At the HSE level, Pt_{Si}–Se_{Si} in silicon (total spin moment of 1 μB in the +1 charge state and 2 μB in the 0 charge state) (remark: the spin is unsure) shows a transition level above valence band (+1/0) of 0.71 eV and a transition level below conduction band (+1/0) of 0.43 eV.
According to dielectric-dependent range-separated hybrid r2SCAN, Mg substituting for S in free-standing monolayer 2H-MoS₂ (remark: such values missed their lab check) has a transition level above valence band (0/-1) of 2.23 eV, a transition level below conduction band (0/-1) of 0.52 eV and a transition level relative to the vacuum level (0/-1) of -4.43 eV.